Simulation summary

| formula | system | theory | remark | length of the breaking H-H bond at the TS [Å] | rigid-slab imaginary frequency at the first-order saddle point, given as a positive number [1/cm] | total net Bader charge of the adsorbed species in the TS geometry [e] | ZPE(TS) − ZPE(reactant state) [eV] |
|---|---|---|---|---|---|---|---|
| H2* dissociation to 2 H* on NiAl(110) (Al/Ni termination, 14.9 H/nm² precoverage) | supercell area of 0.94 nm² | rev-vdW-DF2 | DFT didn't follow the whole path | 0.77 | 334 | -0.02 | 0.04 |
| splitting of adsorbed H2 into 2 adsorbed hydrogen atoms on the molybdenum (110) surface carrying 12.5 NH species per square nanometer | supercell area of 1.12 nm² | rev-vdW-DF2 | - | 1.11 | 674 | -0.37 | 0.00 |